Simulation summary

When thermal ALD of Ru on Ru(0001) from Ru(hfac)2(CO)2, then AlH3(N(CH3)3) (doses: 10 Pa for 2 s then 100 Pa for 10 s, with 5 s purges, hfac: hexafluoroacetylacetonate) is calculated with a mean-field microkinetic model on optB88-vdW//rev-vdW-DF2 (worse than guessing on published processes) (remark: this model missed its lab check; the model has no sink for the precursor's carbon, so any that stays limits growth; the cycles deposit an excess of the co-reactant's metal, with solid AlF3 favoured; the co-reactant alone keeps depositing its own metal), the net Ru loading per cycle at T = 100 °C is 0.024 atoms/nm².